Simulation summary

We ran r2SCAN ΔSCF on a Zn atom (with a share of the trapped electrons; neighbours O at 2.06, 2.10 and 2.24 Å; nearest metal Zn at 2.57 Å; 1.67 Å from the defect) at an O vacancy (charge 0; the missing O was bonded to 1 In and 2 Zn; nearest metals Zn at 1.7 Å, Zn at 1.7 Å, In at 2.5 Å, Ga at 3.6 Å and Zn at 3.6 Å) in InGaZnO4 (amorphous, quench rate = 270 K/ps) (remark: not checked against measurements; a learned potential made the glass) and found that its core-electron binding energy shift ΔCEBE of Zn 2p from the Zn mean in the defect-free film is 0.00 eV.